According to harmonic transition-state theory on r2SCAN+rVV10//rev-vdW-DF2, the reaction H2O* + O* → 2 OH* on N-terminated ε-TaN(10-11) (remark: the same calculation in rev-vdW-DF2 missed its lab check on barriers) has a lg(k_f/s⁻¹) at 200 °C, site-normalised, unit coverages of 8.7, a lg(k_f/s⁻¹) at 300 °C, site-normalised, unit coverages of 9.3, a lg(k_f/s⁻¹) at 400 °C, site-normalised, unit coverages of 9.8 and a log10 of the reverse rate coefficient in s⁻¹ per surface site at 300 °C, for unit coverages of the reacting species of 3.2. At the HSE06 (partly with r2SCAN force constants) + T-matrix and Boltzmann transport level, Mg on In's site in bixbyite In2O3 in Ia-3 (C2-symmetric In site, charge -1, no free-carrier scattering) (remark: the same calculation in r2SCAN missed its lab check on dopants that give free carriers; the defect's scattering is probably a little low) shows a threshold defect concentration (10% decrease in lattice thermal conductivity κ_lat, 300 K) of 2.5e+20 cm^-3. According to rev-vdW-DF2, the reaction CH3NH* → CH3N* + H* on Mo/N-terminated β-Mo2N(001) (remark: not checked against measurements) has a reaction energy relative to isolated adsorbed species, without coadsorbate interactions of -0.25 eV. According to r2SCAN+rVV10, the reaction O-AlMeCl* + H2O → O-AlCl(OH)* + CH4 (co-reactant's ligand exchange; following O-H* + AlMe2Cl → O-AlMeCl* + CH4; the grafted Al is bonded to one O and two OH of the surface) on hydroxylated (0001) surface of α-Al2O3 with a bridging OH density of 15.3 nm⁻² (1.37 nm² cell) has a TS distance between the H and C atoms that become bonded of 1.54 Å, a TS distance between the Al and O atoms that become bonded of 2.09 Å, a R(O-H) in the transition-state geometry, bond broken of 1.11 Å, a R(Al-C) in the transition-state geometry, bond broken of 2.26 Å and a lower bound on the imaginary frequency of the transition state of 599 cm⁻¹. At the r²SCAN level, an In atom (bonded to 6 O; 3.83 Å from the defect) at interstitial H (charge +1; as a hydroxyl; nearest metals Zn at 2.4 Å, In at 2.5 Å, Zn at 2.6 Å, In at 2.7 Å and Zn at 2.7 Å) in amorphous indium-zinc oxide (1:1 In:Zn) (remark: such values missed their lab check, which had only other elements; a learned potential made the glass; includes a lasting rearrangement of the glass; the sign means little, as η is near 1) shows a ¹¹⁵In quadrupole coupling C_Q (eQV_zz/h) of 189 MHz and a η_Q of 0.90. According to DD-PBE0, the chlorine-on-oxygen substitutional defect in amorphous indium-gallium-zinc oxide (In:Ga:Zn molar ratio of 1:4:1) (at an O site originally bonded to Ga at 1.83 Å, Ga at 1.87 Å, In at 2.25 Å) (remark: a learned potential made the glass; not checked against measurements; one site in one model) has a transition level ε(+1/-1) measured down from the CBM of -0.09 eV. According to scalar-relativistic r2SCAN, an isolated neutral Pd–Pd atom pair (lowest electronic state found, relative to the separate atoms) (remark: not checked against measurements) has a two-body interaction energy at 1.4 Å separation of 34.70 eV, a two-body interaction energy at 1.5 Å separation of 21.24 eV, a two-body interaction energy at 1.6 Å separation of 12.65 eV, a two-body interaction energy at 1.8 Å separation of 3.687 eV, a two-body interaction energy at 2 Å separation of 0.184 eV and a two-body interaction energy at 2.2 Å separation of -1.096 eV. At the DD-RSH-CAM level, Ni_Mo in 3R-MoS2 in R3m (remark: less sure for a partly filled d or f shell; this method missed its lab check) shows a transition level ε(0/-1) measured from the VBM of 0.21 eV, a transition level ε(0/-1) measured down from the CBM of 1.17 eV, a transition level ε(-1/-2) measured from the VBM of 0.97 eV and a transition level ε(-1/-2) measured down from the CBM of 0.41 eV. At the PBE0-D3(BJ) on r2SCAN+rVV10 geometries level, the reaction Si-Si + NH3 → Si-NH2 + H-Si of one molecule with one Si-Si bond in amorphous SiOₓ with x = 1.5 (modelled as Si44O66) (at one 2.33 Å bond picked as typical, with the attacked Si bonded to 3 O and 1 Si, and the leaving Si to 1 O and 3 Si at angles of 104°, 108° and 114° to the bond) (remark: barely checked against measurements; the glass is a bond-switching model; other bonds change too; probably about 0.2 eV too low, to judge by coupled cluster on molecules; the highest of 2 saddles) shows a barrier height ΔE‡ relative to the infinitely separated molecule and glass of 2.58 eV. At the LAK on r2SCAN geometries level, In2O3 (Ia-3) at a substitutional W doping level of 1.9×10²¹/cm³ (6.25% of In positions) (periodic array of neutral dopants, site beside 6 O, at the undoped r2SCAN lattice, site symmetry 2, no spin-orbit coupling) (remark: the same calculation in HSE06 missed its lab check; another form is close in energy, and other methods may prefer it) shows a Fermi level position above the VBM of 3.668 eV, an absorption-edge blueshift of 1.769 eV, an electron optical effective mass of 0.498 m0 and an unscreened plasma energy ħω_p of 2.30 eV. According to GGA-PBEsol, isolated Cu_ad on Ru(0001) with a 1/4 ML S adlayer (remark: the same calculation in r2SCAN+rVV10 missed its lab check on metal adatoms; the added element's arrangement is assumed) has an adatom binding energy relative to the free atom (negative = bound) of -3.364 eV. At the B2GP-PLYP-D3(BJ)//ωB97X-D3(BJ) level, gaseous BiOCl (name: chlorooxobismuth) (remark: not checked against measurements) shows a vertical ionisation energy (VIE) of 10.24 eV, an adiabatic ionization potential of 9.80 eV, a vertical EA of 1.65 eV, an adiabatic electron affinity (EA_a) of 1.99 eV and a VDE (anion) of 2.00 eV. According to r²SCAN, a 180° domain wall on the (010) plane of Pca2_1 Hf0.5Zr0.5O2 (with the tetragonal pattern reversed and the polar layers in register, which is locally Pbca, cations ordered in planes that alternate along c) (remark: not checked against measurements) has a σ_DW of -19.2 mJ/m², a coherent wall-motion barrier per step with O passing through the cation plane of 217.1 mJ/m² and a change in P across the wall, with O moving through the cation plane of 137.3 μC cm⁻². According to transition-state theory on optB88-vdW//r2SCAN+rVV10, the reaction WCl5 → WCl4* + Cl* at a full inhibitor layer of bis(dimethylamino)dimethylsilane (bound by SiMe2(NMe2)2 → SiC4H12N* + C2H6N*; 1.3 per nm²), less one molecule per cell, on clean W(110) (1.48 nm² cell, gas at 10 Pa) (remark: not checked against measurements; from a constrained structure, not a true saddle; other bonds change too; with estimated vibrations) has a log k_b (base 10, backward reaction, s⁻¹) at 400 °C of 5.4. At the r²SCAN level, an In atom (bonded to 5 O; 3.76 Å from the defect) at an O vacancy holding two H (charge 0; as two H on metals; the missing O was bonded to 1 In, 1 Ga and 2 Zn; nearest metals In at 1.9 Å, Ga at 2.0 Å, Zn at 2.1 Å, Zn at 2.2 Å and Zn at 3.6 Å) in amorphous In-Ga-Zn oxide (In:Ga:Zn = 2:1:1) (remark: not checked against measurements; a learned potential made the glass; with the core hole its sign may differ) shows an initial-state In 1s core-level binding energy shift relative to the In average in the defect-free film of 0.38 eV and an initial-state indium 1s core-electron binding energy minus that of the same atom without the defect of 0.14 eV. According to optB88-vdW//rev-vdW-DF2, the elementary step MoO(OH)I2* + * → MoO2I2* + H* on Mo(111) (remark: the same calculation in rev-vdW-DF2 missed its lab check; the barrier may be far too high, as the path may not begin at the reactant's lowest pose) has an activation energy from the adsorbed reactant of 1.74 eV.